Simulation summary

formula & space group & theory & formation energy [eV atom⁻¹] \\
\hline
VTa2C3 & No. 12 & DFT (r2SCAN) & -0.62 \\
Bi2PbS4 & No. 62 & DFT (r2SCAN) & -0.50 \\
SnZnLa2O6 & No. 14 & hybrid DFT (HSE06) & -2.61 \\
CuTlTe & No. 187 & r2SCAN+rVV10 & -0.17 \\